Calculated properties

Crystal & Case & Theory & Remark & Average energy of the spin-minority Fe d-derived level within the conduction band, referenced to the valence-band maximum [eV] & Onset of the minority-spin Fe d-derived conduction-band states above the VBM [eV] & Highest energy of the minority-spin Fe d-like states in the conduction band above the top of the valence band [eV] & Occupancy of the minority-spin Fe d level in the conduction band [%] & Fe character of the minority-spin Fe d resonance in the conduction band [%] \\
\hline
Fe-substituted 2H-MoS$_2$ (P63/mmc, 4.17% of Mo replaced, N_Fe = 7.7×10²⁰ cm⁻³) & no SOC, bulk layered, periodic neutral dopants at the undoped r2SCAN+rVV10 lattice constants, mm2 site & TASK on r²SCAN+rVV10 geometries & not checked against measurements; another form is close in energy, and other methods may prefer it & 1.67 & 1.57 & 1.78 & 0.0 & 55 \\